{"formula": "NH2/NH-terminated amorphous Si3N4 (4.3 NH2/nm², 4.3 NH/nm²)", "case": "reaction N-H* + Ru(EtCp)(dmpd) → N-Ru(dmpd)* + EtCpH (Ru(EtCp)(dmpd) = (2,4-dimethylpentadienyl)(ethylcyclopentadienyl)ruthenium) at a full inhibitor layer of butanal (bound by butanal → C4H8O*; 0.9 per nm²), A = 1.16 nm² per cell", "xc": "r2SCAN+rVV10", "remark": "one patch of a glass that a learned potential made; the slab has a lower form", "q_Bader of the reacting N atom at the transition state [e]": -1.61, "q_Bader of the reacting H atom at the transition state [e]": 0.29, "q_Bader of the reacting Ru atom at the transition state [e]": 0.88, "q_Bader of the reacting C atom at the transition state [e]": -0.16}